Computed values

Within r2SCAN+U, rhombohedral FeScIn2O6 (No. 146) is found to have a shear modulus G of 77.2 GPa, a modulus of elasticity in tension of 203 GPa, a Poisson's ratio ν of 0.32, a density of 6.00 g/cc, a bulk modulus −V(∂P/∂V) of 182 GPa and a universal elastic anisotropy index of 0.14.
Within r²SCAN, LaPd6As4 (P-6m2) is found to have a shear modulus G of 28.1 GPa, a modulus of elasticity in tension of 78.7 GPa, a Poisson's ratio ν of 0.40, a density of 9.38 g/cc, a bulk modulus −V(∂P/∂V) of 133 GPa and a universal elastic anisotropy index of 0.26.
Within r²SCAN, hexagonal Ti3SiN2 (No. 194) is found to have a shear modulus G of 138 GPa, a modulus of elasticity in tension of 342 GPa, a Poisson's ratio ν of 0.24, a density of 4.89 g/cc, a bulk modulus −V(∂P/∂V) of 219 GPa and a universal elastic anisotropy index of 0.17.
Within r2SCAN+rVV10, cubic La3In5S12 (No. 230) is found to have a shear modulus G of 25.1 GPa, a modulus of elasticity in tension of 67.4 GPa, a Poisson's ratio ν of 0.34, a density of 4.58 g/cc, a bulk modulus −V(∂P/∂V) of 70.6 GPa and a universal elastic anisotropy index of 0.18.
Within r²SCAN, orthorhombic Mg2ZrIn3 (No. 65) is found to have a shear modulus G of 43.6 GPa, a modulus of elasticity in tension of 108 GPa, a Poisson's ratio ν of 0.24, a density of 6.17 g/cc, a bulk modulus −V(∂P/∂V) of 69.0 GPa and a universal elastic anisotropy index of 0.14.
Within r²SCAN, trigonal Rb3V5O14 (No. 157) is found to have a shear modulus G of 22.0 GPa, a modulus of elasticity in tension of 56.1 GPa, a Poisson's ratio ν of 0.28, a density of 3.50 g/cc, a bulk modulus −V(∂P/∂V) of 25.8 GPa and a universal elastic anisotropy index of 2.7.
Within r²SCAN, tetragonal ErCu2Ge2 (No. 139) is found to have a shear modulus G of 61.3 GPa, a modulus of elasticity in tension of 156 GPa, a Poisson's ratio ν of 0.27, a density of 8.91 g/cc, a bulk modulus −V(∂P/∂V) of 114 GPa and a universal elastic anisotropy index of 0.08.
tetragonal Sr2CoScPO3 (No. 129) was studied in r²SCAN, where its shear modulus G equals 58.8 GPa, its modulus of elasticity in tension equals 149 GPa, its Poisson's ratio ν equals 0.26, its density equals 4.83 g/cc, its bulk modulus −V(∂P/∂V) equals 104 GPa and its universal elastic anisotropy index equals 0.20.
In experiments on TcAl6 (Cmcm), the density is 3.83 g/cm³ (X-ray). orthorhombic TcAl6 (No. 63) was studied in r²SCAN, where its shear modulus G equals 73.6 GPa, its modulus of elasticity in tension equals 182 GPa, its Poisson's ratio ν equals 0.24, its density equals 3.88 g/cc, its bulk modulus −V(∂P/∂V) equals 117 GPa and its universal elastic anisotropy index equals 0.17.
tetragonal Ti4Co5Ni (No. 123) was studied in r²SCAN, where its shear modulus G equals 93.3 GPa, its modulus of elasticity in tension equals 236 GPa, its Poisson's ratio ν equals 0.26, its density equals 7.06 g/cc, its bulk modulus −V(∂P/∂V) equals 166 GPa and its universal elastic anisotropy index equals 0.12.
G-phase V6Ni16Si7 was studied in r²SCAN, where its shear modulus G equals 106 GPa, its modulus of elasticity in tension equals 271 GPa, its Poisson's ratio ν equals 0.28, its density equals 7.20 g/cc, its bulk modulus −V(∂P/∂V) equals 202 GPa and its universal elastic anisotropy index equals 0.02.
Within r2SCAN+rVV10, monoclinic La6Bi3Sb2Se (No. 12) is found to have a shear modulus G of 33.1 GPa, a modulus of elasticity in tension of 83.3 GPa, a Poisson's ratio ν of 0.26, a density of 7.16 g/cc, a bulk modulus −V(∂P/∂V) of 57.6 GPa and a universal elastic anisotropy index of 1.6.